Simulation summary

* oxygen vacancy near the interface between amorphous Al$_{2}$O$_{3}$ and ZnO(11$\bar{2}$0), 1.7 Å from interface 1 in a-Al$_{2}$O$_{3}$, coordinated by 3 Al: HSE06 (remark: one site in one model; one charge is only metastable; a nearby site is lower; a lower state of another sort isn't counted; a lower structure may be missing; this method missed its lab check) Fermi level position above the ZnO VBM where the stable charge state changes between +2 and +1 3.65 eV, energy from the +2/+1 defect transition level up to the ZnO CBM -1.13 eV, +2/+1 trap level above the valence band edge of amorphous Al$_{2}$O$_{3}$ 3.49 eV, E$_{CBM}$(a-Al$_{2}$O$_{3}$) − ε(+2/+1) 1.95 eV, Fermi level position above the ZnO VBM where the stable charge state changes between +2 and 0 3.21 eV, energy from the +2/0 defect transition level up to the ZnO CBM -0.69 eV